r2SCAN+rVV10 predicts that monoclinic Sr₂GeAs₂ (P2₁/c) has a Pugh ratio (K/G) of 1.52, a v_l of 4.13 km s⁻¹, a transverse sound velocity of 2.44 km s⁻¹, a Debye sound velocity v_D of 2.71 km s⁻¹, a Debye temperature T_D of 267 K and a theoretical minimum κ_L of 0.55 W/m·K. r2SCAN meta-GGA gives cubic Fe₅Co₂₄ (I-43m) (remark: metallic, and in good metals electrons carry most of the heat) a Pugh ratio (K/G) of 2.97, a v_l of 5.88 km s⁻¹, a transverse sound velocity of 2.84 km s⁻¹, a Debye sound velocity v_D of 3.19 km s⁻¹, a Debye temperature T_D of 427 K and a theoretical minimum κ_L of 1.3 W/m·K. r2SCAN meta-GGA predicts that orthorhombic SrNi₄C₂ (Cmmm) (remark: metallic, and in good metals electrons carry most of the heat) has a Pugh ratio (K/G) of 1.83, a v_l of 5.48 km s⁻¹, a transverse sound velocity of 3.08 km s⁻¹, a Debye sound velocity v_D of 3.43 km s⁻¹, a Debye temperature T_D of 443 K and a theoretical minimum κ_L of 1.2 W/m·K. r2SCAN+rVV10 gives hexagonal Sr₃AsP₂ (P-62m) a Pugh ratio (K/G) of 1.70, a v_l of 4.71 km s⁻¹, a transverse sound velocity of 2.70 km s⁻¹, a Debye sound velocity v_D of 3.00 km s⁻¹, a Debye temperature T_D of 291 K and a theoretical minimum κ_L of 0.60 W/m·K. r2SCAN meta-GGA predicts that triclinic Ca₃Fe₃N₅ (P-1) has a Pugh ratio (K/G) of 2.16, a v_l of 6.61 km s⁻¹, a transverse sound velocity of 3.54 km s⁻¹, a Debye sound velocity v_D of 3.95 km s⁻¹, a Debye temperature T_D of 497 K and a theoretical minimum κ_L of 1.4 W/m·K. r2SCAN+U predicts that MgZn2Cr3O8 (R-3m) (remark: metallic, and in good metals electrons carry most of the heat) has a Pugh ratio (K/G) of 2.24, a v_l of 7.72 km s⁻¹, a transverse sound velocity of 4.08 km s⁻¹, a Debye sound velocity v_D of 4.56 km s⁻¹, a Debye temperature T_D of 625 K and a theoretical minimum κ_L of 1.9 W/m·K. r2SCAN meta-GGA gives tetragonal BaIrSnGe (P4/nmm) (remark: metallic, and in good metals electrons carry most of the heat) a Pugh ratio (K/G) of 2.04, a v_l of 3.52 km s⁻¹, a transverse sound velocity of 1.91 km s⁻¹, a Debye sound velocity v_D of 2.14 km s⁻¹, a Debye temperature T_D of 212 K and a theoretical minimum κ_L of 0.45 W/m·K. r2SCAN meta-GGA predicts that tetragonal PdAg₄Au₅ (P4/mmm) (remark: metallic, and in good metals electrons carry most of the heat) has a Pugh ratio (K/G) of 4.98, a v_l of 3.39 km s⁻¹, a transverse sound velocity of 1.35 km s⁻¹, a Debye sound velocity v_D of 1.53 km s⁻¹, a Debye temperature T_D of 177 K and a theoretical minimum κ_L of 0.51 W/m·K. r2SCAN+rVV10 gives C3H9Br2N (P21/c) a Pugh ratio (K/G) of 2.43, a v_l of 3.00 km s⁻¹, a transverse sound velocity of 1.55 km s⁻¹, a Debye sound velocity v_D of 1.73 km s⁻¹, a Debye temperature T_D of 232 K and a theoretical minimum κ_L of 0.69 W/m·K. r2SCAN meta-GGA gives WC-type hafnium monosulfide (P-6m2) (remark: metallic, and in good metals electrons carry most of the heat) a Pugh ratio (K/G) of 1.58, a v_l of 5.37 km s⁻¹, a transverse sound velocity of 3.15 km s⁻¹, a Debye sound velocity v_D of 3.49 km s⁻¹, a Debye temperature T_D of 403 K and a theoretical minimum κ_L of 0.98 W/m·K. r2SCAN meta-GGA predicts that tetragonal Co₂NiPd (P4/nmm) (remark: metallic, and in good metals electrons carry most of the heat) has a Pugh ratio (K/G) of 2.30, a v_l of 5.68 km s⁻¹, a transverse sound velocity of 2.98 km s⁻¹, a Debye sound velocity v_D of 3.33 km s⁻¹, a Debye temperature T_D of 435 K and a theoretical minimum κ_L of 1.2 W/m·K. r2SCAN+rVV10 gives tetragonal MgGaAlSe₄ (I-4) a Pugh ratio (K/G) of 1.89, a v_l of 4.08 km s⁻¹, a transverse sound velocity of 2.27 km s⁻¹, a Debye sound velocity v_D of 2.53 km s⁻¹, a Debye temperature T_D of 257 K and a theoretical minimum κ_L of 0.56 W/m·K.